First-principles data

crystal, symmetry, functional, result
Rh2Ni, P-3m1, PBEsol, longitudinal speed of sound in a polycrystal 6.263 km/s; transverse speed of sound in a polycrystal 3.486 km/s; elastic Debye temperature 496.5 K
AlGa3AsP3, R3m, HSEsol, calculated band gap 1.87 eV